First-principles data

At the HISS level, Y-site Al in bixbyite Y2O3 (Y site, CN = 6 (O), d_avg = 2.28 Å, M = 2 μB (q = +2), 1 μB (q = +1)) (remark: such values missed their lab check) shows a vertical luminescence energy for conduction-band electron capture, initial defect charge +2 of 3.84 eV.
According to DD-r²SCAN, Hf-site In paired with an interstitial H atom in m-HfO2 (total magnetization (μB): 1 for q = -1, 0 for q = -2, metastable minimum for q = -1) (remark: one charge is never the lowest (negative U); the pair isn't bound at some charges; such values missed their lab check) has a vertical luminescence energy for conduction-band electron capture, initial defect charge -1 of 0.93 eV and a vertical electron photoionization energy of the defect in charge state -2 of 4.95 eV.
At the DFT-r2SCAN level, Nb on C's site in C (Fd-3m) (net spin 1 μB at charge 0 and 2 μB at charge -1) (remark: such energies were too low in their lab check) shows a vertical luminescence energy for conduction-band electron capture, initial defect charge 0 of 1.22 eV, a vertical electron photoionization energy of the defect in charge state -1 of 1.32 eV, an E_em^vert (h⁺ capture, initial q = -1) of 3.04 eV and a vertical excitation energy from the VBM to the defect level, initial charge state 0 of 3.13 eV.
At the DFT-r2SCAN level, Zr-site Y paired with an O monovacancy in HfZrO4 (Pc) (1Hf+2Zr-coordinated O site (mean 2.11 Å), net spin polarization 1 μB in the -2 charge state and 0 μB in the -3 charge state) (remark: one charge is never the lowest (negative U); the pair isn't bound at some charges; the host also self-traps holes; such energies were too low in their lab check) shows an E_em^vert (h⁺ capture, initial q = -3) of 3.59 eV.
According to HISS, Si-site Mg paired with antisite Si on the N sublattice in β-Si3N4 (P63/m) (N site surrounded by 3 Si atoms averaging 1.74 Å away, m_tot(q = -1) = 0 μB, m_tot(q = -2) = 1 μB, q = -1 not in its ground-state configuration) (remark: such values missed their lab check) has a vertical luminescence energy for conduction-band electron capture, initial defect charge -1 of 0.60 eV, a vertical electron photoionization energy of the defect in charge state -2 of 3.44 eV, an E_em^vert (h⁺ capture, initial q = -2) of 3.18 eV and a vertical excitation energy from the VBM to the defect level, initial charge state -1 of 6.02 eV.
According to DFT-r2SCAN, Si-site As paired with Si-site vanadium in 4H-SiC (Si(h) and Si(k) sites, total magnetization 1 μ_B (q = +1) and 2 μ_B (q = 0)) (remark: such energies were too low in their lab check) has a vertical luminescence energy for conduction-band electron capture, initial defect charge +1 of 0.95 eV, a vertical electron photoionization energy of the defect in charge state 0 of 1.60 eV, an E_em^vert (h⁺ capture, initial q = 0) of 1.00 eV and a vertical excitation energy from the VBM to the defect level, initial charge state +1 of 1.65 eV.
At the DFT-HSE06 level, Zn-site Mg paired with a Zn monovacancy in InGaZnO4 (P2/m) (ordered cation arrangement, net magnetization 1 μB (q = +1), 0 μB (q = 0)) (remark: one charge is never the lowest (negative U); such energies were too low in their lab check) shows a vertical luminescence energy for conduction-band electron capture, initial defect charge +1 of 0.16 eV, a vertical electron photoionization energy of the defect in charge state 0 of 3.02 eV and a vertical excitation energy from the VBM to the defect level, initial charge state +1 of 2.86 eV.
At the DFT-HSE06 level, Cd on Sn's site in rutile SnO2 (P42/mnm) (net spin 3 μB at charge +1 and 2 μB at charge 0, in a metastable form at charge 0) (remark: such energies were too low in their lab check) shows a vertical luminescence energy for conduction-band electron capture, initial defect charge +1 of 1.67 eV and a vertical excitation energy from the VBM to the defect level, initial charge state +1 of 1.19 eV.
According to HISS, Al-site Hg in α-Al2O3 (overall spin moment 1 μB when the defect charge is 0, 0 μB when it is -1) (remark: such values missed their lab check) has a vertical luminescence energy for conduction-band electron capture, initial defect charge 0 of 5.79 eV, a vertical electron photoionization energy of the defect in charge state -1 of 8.48 eV, an E_em^vert (h⁺ capture, initial q = -1) of 0.96 eV and a vertical excitation energy from the VBM to the defect level, initial charge state 0 of 3.65 eV.
According to DFT-r2SCAN, O-site F paired with Si-site Sn in alpha-quartz SiO2 (P3221) (total magnetization (μB): 0 for q = +1, 1 for q = 0, metastable minimum for q = +1) (remark: it has rearranged away from the named sites; such energies were too low in their lab check) has a vertical luminescence energy for conduction-band electron capture, initial defect charge +1 of 1.81 eV, a vertical electron photoionization energy of the defect in charge state 0 of 5.47 eV, an E_em^vert (h⁺ capture, initial q = 0) of 1.14 eV and a vertical excitation energy from the VBM to the defect level, initial charge state +1 of 4.80 eV.
At the DFT-r2SCAN level, Ti-site Pt in rutile (TiO2) (overall spin moment 1 μB when the defect charge is -1, 0 μB when it is -2) (remark: the spin is unsure; depends on the cell's size; the host also self-traps holes; such energies were too low in their lab check) shows an E_em^vert (h⁺ capture, initial q = -2) of 1.81 eV.
At the HISS level, Ti-site Cd in antiferrodistortive SrTiO3 (total magnetization (μB): 1 for q = +1, 0 for q = 0, metastable minimum for q = 0) (remark: depends on the cell's size; may include a distortion of the host itself; such values missed their lab check) shows a vertical luminescence energy for conduction-band electron capture, initial defect charge +1 of 1.56 eV and a vertical excitation energy from the VBM to the defect level, initial charge state +1 of 2.50 eV.